First-principles data

Calculations on BiZn24Ga23O24N24 in Cm, monoclinic with r²SCAN yield a net magnetic moment μ of 0.00 μB per atom.
Calculations on PbSi3 in P-4m2, tetragonal with r2SCAN+rVV10 (remark: with most of the surface rearranged) yield a contribution of {001} to the surface area of the equilibrium crystal shape (ECS) of 3.6 %.
With HSE06+D3, we obtain for Cu2InBSe4 in I-4, tetragonal a volume per atom of 19.9 A^3/atom.
Calculations on the (100) beta-tin Ge surface with r²SCAN yield an E_surf of 0.55 J/m2. As measured, Ge (Fd-3m) has a surface energy of 1.06 J/m² ({111} implied).
Calculations on ZrAgIn2 in P4/mmm, tetragonal with r²SCAN yield a ΔHf of -0.32 eV atom⁻¹.
With r²SCAN, we obtain for Ba2Ca2(PO4)2(SeO3) in P21/c a ΔHf of -2.79 eV atom⁻¹.
Calculations on the (02-21) surface of Y3Cu2Al7 in R-3m with r²SCAN (remark: on (02−21), next to Al and Y) yield an energy of dissociatively adsorbed H2 with adjacent fragments, using the r²SCAN functional of -1.25 eV.
Calculations on SmTaB4 in Pbam, orthorhombic with r2SCAN+rVV10 yield a mean surface energy of the equilibrium morphology of 2.65 J/m2, a fraction of the Wulff shape covered by the predominant {hkl} family of 28 %, a Wulff shape flatness of 1.03, an elongation of the equilibrium morphology of 1.05, a Wulff crystal sphericity of 0.95 and an energy of formation for a particle 5 nanometres in size of -0.439 eV atom⁻¹.
With r2SCAN+rVV10, we obtain for the (110) surface of AgAlSnSe4 in I-4 an ionization potential (semilocal DFT) of 5.92 eV and an E_vac − E_CBM (semilocal DFT) of 4.29 eV.
Calculations on the (31-2) Nb5Mo surface in C2/m, monoclinic with r²SCAN yield a work function φ of 3.99 eV.
With r2SCAN+rVV10, we obtain for the (11-20) RaTaS3 surface in P63/mmc, hexagonal an E_surf of 0.56 J/m2.
With r²SCAN, we obtain for LiCu2As2 in C2/m, monoclinic a net magnetic moment μ of 0.00 μB per atom.
Calculations on NiUO4 in Imma with r2SCAN+U+rVV10, without spin-orbit coupling, over all directions yield an electron effective mass of 8.05 m_0.
With RPBE, we obtain for the (221) Pd4Ge surface in P-1, triclinic an E_surf of 0.94 J/m2.
With GGA-PBEsol, we obtain for 312 MAX phase Ti3GeC2 a D_calc of 5.54 g cm⁻³, a formation energy with respect to competing phases of -9 meV/atom and a Fermi-level density of states of 0.33 per eV per atom. In experiments on it, the density is 5.55 g/cm³.
Calculations on the (0001) surface of CdIBr in R3m with r2SCAN+rVV10 yield an E_surf of 0.11 J/m2.
With r2SCAN+rVV10, we obtain for hcp Sc in P63/mmc, hexagonal a site magnetic moment (max.) of 0.45 μ_B, a spontaneous magnetization of 0.32 T, an absolute spin polarisation at the Fermi level of 16 % and a magnetic energy difference ΔE = E_other − EFM (lowest-energy other order) of 13.5 meV per magnetic atom.
Calculations on hexagonal Rb2MnF6 with r2SCAN+U yield a bulk modulus B0 of 26 GPa.
Calculations on Sc2BiSe in P63/mmc with r2SCAN+rVV10 yield a bulk modulus B0 of 76 GPa.
With r2SCAN+rVV10, we obtain for a neutral Mg vacancy in Ba2Mg15Al2 in C2/m, monoclinic a change in total cell magnetization due to one vacancy of 0.00 μ_B.
Calculations on UPtSi in C2/m with r²SCAN yield a ΔHf of -0.86 eV atom⁻¹.
Calculations on BaYZn3GaO7 in P63mc, hexagonal with r²SCAN yield a shear modulus of elasticity of 45 GPa and a Young's modulus E of 122 GPa.
With r²SCAN, we obtain for Ge3Te2Se in P-3m1, trigonal a volume per atom of 25.0 A^3/atom.
With r2SCAN+rVV10, we obtain for SbSi3Te6 in P21/m a net magnetic moment μ of 0.00 μB per atom.